Q: What does r2SCAN+rVV10 give for rhombohedral Cl6 K1 Li2 Sb1 (R-3)?
A: The formation energy from the elements is -1.7 eV atom⁻¹.

Task: estimate the r2SCAN+rVV10 result for rhombohedral Se2 Te1 (R-3m).
Answer: electron effective mass 0.10 mₑ